Simulation summary

Within DFT (PBEsol), YScAu (I4mm) is found to have an incompressibility of 66 GPa.